DFT results

Compound  Space group  System  Method  Mean distance to the nearest neighbour [Å]  Mean distance from the W site to its 6 nearest neighbours [Å]
Se2W  P63/mmc, No. 194  using the HfSe2 cell parameters  rVV10  2.670  2.670